Calculated properties

Within r2SCAN, potassium sodium niobium oxide (KNaNb2O6) (No. 6) is found to have an electron effective mass m_e* along the b direction of 0.38 m₀, a conduction-band effective mass at 3° from the c axis of 0.44 m₀ and a CB effective mass m_e* at 3° from the a* direction of 3.0 m₀. I4 K10 O3 (No. 139) was studied in r²SCAN+rVV10, where its m_n* parallel to the (001) plane equals 0.35 m₀ and its electron effective mass along the c axis equals 0.39 m₀. Cs2 O12 Sn1 Te3 (No. 166) was studied in r2SCAN, where its m_n* parallel to the (001) plane equals 0.31 m₀ and its electron effective mass along the c axis equals 0.29 m₀. Cs4Na2BiP (P-6m2) was studied in r²SCAN+rVV10, where its m_n* parallel to the (001) plane equals 0.16 m₀ and its electron effective mass along the c axis equals 0.24 m₀.